Computed values

An ultrathin sheet of rhombohedral Sb2Se2Te [R3m] (thickness of 2 layers) was studied in PBE+D3(BJ) (remark: doubtful), where its E_vac − E_CBM equals 5.05 eV. Mo substituting for Re in MgTaReZn [F-43m] (1 in 8) was studied in PBEsol, where its cell length a equals 6.316 Å, its ⟨d_NN⟩ (dopant site, 8-fold coordination) equals 2.758 Å and its ΔV/V (per-atom volumes) equals 0.463 %. HfNb2VO8 [P2/m] was studied in r²SCAN (remark: doubtful: it includes the strain energy of another functional's geometry), where its formation energy per atom equals -3.10 eV atom⁻¹. Within r2SCAN+rVV10, a neutral As-on-In antisite (next to 6 Sb) in In3AsSb2 [P-3m1] (24-atom cell, from the pure elements) (remark: doubtful: it includes the strain energy of another functional's geometry) is found to have a defect formation enthalpy ΔH_f of 0.30 eV.